Computed values

- rhombohedral YbZr<sub>4</sub>S<sub>8</sub> (space group R-3m): r2SCAN meta-GGA energy of formation -1.95 eV per atom
- tetragonal LaNiIrGe<sub>2</sub> (space group P4/nmm): r2SCAN meta-GGA field gradient Vzz (La) -0.95 ×10²¹ V/m², field gradient's asymmetry (La) 0.00, quadrupole coupling size (La) 4.73 MHz, highest NQR line (La) 1.01 MHz, field gradient Vzz (Ni) -1.82 ×10²¹ V/m², field gradient's asymmetry (Ni) 0.00
- orthorhombic BaCd<sub>2</sub>O<sub>3</sub> (space group Pmmn): r2SCAN meta-GGA nearest neighbours (Cd–O) 2.19 Å, nearest neighbours (Ba–O) 2.71 Å
- monoclinic LiCo<sub>2</sub>O<sub>4</sub> (space group P2/m): r²SCAN+U mean Bader charge (Li) 0.91 e, mean Bader charge (Co) 1.59 e, mean Bader charge (O) -1.02 e
- monoclinic SrAg<sub>2</sub>ZnF<sub>6</sub> (space group P2<sub>1</sub>/c): r2SCAN meta-GGA calculated least direct gap 2.50 eV
- tetragonal MgIn<sub>2</sub>Bi (space group P4/mmm): r²SCAN+rVV10 states at Fermi level with spin-orbit coupling 0.37 per eV per atom
- monoclinic C<sub>20</sub>H<sub>16</sub>Br<sub>2</sub>Fe<sub>2</sub> (space group P2<sub>1</sub>/c): r²SCAN+rVV10 energy of formation 0.06 eV per atom
- monoclinic CaBi<sub>2</sub>RuO<sub>8</sub> (space group P2/m): r2SCAN meta-GGA quadrupole coupling size (Bi) 202 MHz, highest NQR line (Bi) 33.6 MHz, field gradient Vzz (Ru) 9.50 ×10²¹ V/m², field gradient's asymmetry (Ru) 0.47, quadrupole coupling size (Ru) 106 MHz, highest NQR line (Ru) 30.5 MHz